{"compound": "CsBF₄", "space_group": "I4₁/amd", "method": "DFT (PBE)", "net spin moment [μ_B/atom]": 0.00}
{"compound": "TcTaSrKO₆", "space_group": "F-43m", "method": "r²SCAN+rVV10", "D_calc [g cm⁻³]": 6.67, "cohesive energy per atom [eV per atom]": 6.23}